According to r2SCAN, ordered CdSe₀.₅S₀.₅ in P4̄m2, tetragonal has a mixing enthalpy with respect to F4̄3m CdSe and F4̄3m CdS of 5.623 meV atom⁻¹.